Calculated properties

trigonal RbKSeS (P3m1) (same cell size and shape as CsKSeS) was studied in r2SCAN50, where its computed energy gap equals 4.43 eV.
rhombohedral sodium molybdenum bromide Na$_{2}$MoBr$_{6}$ (R$\bar{3}$) (-4.5% [11$\bar{2}$0] uniaxial strain) was studied in SOGGA, where its computed energy gap equals 0.00 eV.